First-principles data

With EAM (force field), we obtain for L10 AuCu in P4/mmm, tetragonal (-1% uniaxial strain along [100]) a lowest zone-centre optic mode frequency (negative when imaginary) of 145.7 1/cm.
With GGA-PBEsol, we obtain for Sn4SSe3 in R-3m, rhombohedral (-3.6% uniaxial strain along [1-100]) a lowest zone-centre optic mode frequency (negative when imaginary) of 33.21 1/cm.
With GGA-PBEsol, we obtain for Hf2Mn3Ga in R-3m, rhombohedral (+0.5% biaxial strain in the (0001) plane) a lowest zone-centre optic mode frequency (negative when imaginary) of 105.8 1/cm.
Calculations on In3Ga2AlN6 in Pmm2, orthorhombic with PET-OMat-S (machine-learned potential) yield a lowest zone-centre optic mode frequency (negative when imaginary) of 76.74 1/cm, a κl,avg (300 K) of 58.35 W/mK and an orientation-averaged phonon thermal conductivity at 300 K for isotopically pure material of 60.46 W/mK.
Calculations on MgZrPdAg in F-43m, cubic with HSE yield a lowest zone-centre optic mode frequency (negative when imaginary) of 71.24 1/cm.
Calculations on delafossite CuInO2 in R-3m (+1.2% shear strain between [0001] and [1-100]) with HSE yield a lowest zone-centre optic mode frequency (negative when imaginary) of 125.6 1/cm.
Calculations on TaVSi2P2 in P4mm, tetragonal (on the lattice of TaVSi2As2) with GGA-PBEsol yield a lowest zone-centre optic mode frequency (negative when imaginary) of 116.4 1/cm.
Calculations on InGa2BAs4 in R3m, rhombohedral (-2.4% biaxial strain in the (0001) plane, other dimensions held) with GGA-PBEsol yield a lowest zone-centre optic mode frequency (negative when imaginary) of 35.37 1/cm.